Computed values

compound & symmetry & method & remark & net spin moment [Bohr magnetons per atom] \\
\hline
tetragonal Be$_2$Ni & I4/mmm, #139 & r²SCAN & - & 0.12 \\
orthorhombic NiO$_4$Sr$_3$ & Pmmm, #47 & r²SCAN & - & 0.00 \\
InVO4 & I41/a & r²SCAN & - & 0.00 \\
monoclinic Cu$_2$MnO$_6$SnZn$_2$ & Pm, #6 & r2SCAN+U & - & 0.00 \\
tetragonal As$_2$BaCoZn & I$\bar{4}$m2, #119 & PBEsol & the magnetic order is undecided & 0.00 \\
Sr3Y2Si3 & P4/mbm & r²SCAN & the magnetic order is undecided & 0.12 \\
tetragonal Fe$_2$O$_6$Ru & P4$_2$/mnm, #136 & r2SCAN+U & - & 0.00 \\
monoclinic LaMgN$_3$Ni & C2/m, #12 & r²SCAN & - & 0.00 \\
tetragonal CrGa$_5$Ti$_2$ & P4/mmm, #123 & PBEsol & - & 0.00 \\
monoclinic SnTe$_3$Ti$_5$ & Cm, #8 & PBEsol & - & 0.00 \\
orthorhombic SiTa & Cmme, #67 & r²SCAN & - & 0.00 \\
monoclinic Cd$_2$IrMgO$_6$ & P2$_1$/c, #14 & HSE06 & - & 0.00 \\